DFT results

compound	symmetry	theory	electron effective mass [m_e]
PtZrS4	P2/m	GLLB-SC	0.45